Simulation summary

We ran r2SCAN+rVV10 on C8H12O2 (space group P-1) and found that its energy above hull is 105 meV/atom, its cohesive energy is 4.64 eV/atom and its density is 1.34 g/cm³.